## CsCaLuF6 (F-43m, cubic)
DFT (r2SCAN) results
magnetic moment per atom: 0.00 μB/atom

## YAlS3 (Ama2, orthorhombic)
r2SCAN+rVV10, averaged at 300 K results
avg. m_h*: 1.85 m₀

## HgAu2I4 (C222, orthorhombic)
r2SCAN+rVV10 results
largest principal effective mass of holes: 4.66 m₀
energy separation to the next band at the valence band maximum: 0.67 eV
minimum CB to CB+1 separation ΔE_min around the CBM: 1.69 eV
minimum splitting between the top two valence bands near the VBM: 0.60 eV
highest conduction- or valence-band effective mass m* in any direction: 4.66 m₀
DOS effective mass (electron or hole, whichever is larger): 0.74 m₀

## Lu4NH4 (P3m1, trigonal)
r2SCAN+rVV10 results
magnetic moment per atom: 0.00 μB/atom

## CsSb5Te8 (C2/m, monoclinic)
r2SCAN+rVV10 results
D_calc: 5.81 g/cm³
E_compound − E_competing phases: 20 meV/atom
atomisation energy per atom: 2.74 eV atom⁻¹

## hexagonal tungsten bronze RbW3O9 (P6/mmm, hexagonal)
DFT (r2SCAN) results
E_form: -2.38 eV atom⁻¹

## ScNbGaC (P6_3mc, hexagonal)
DFT (r2SCAN) results
magnetic moment per atom: 0.00 μB/atom

## Cs4MoO5 (C2)
DD-r2SCANH with spin-orbit coupling results
energy by which the lowest direct gap exceeds the band gap with the DD-r2SCANH functional: 0.12 eV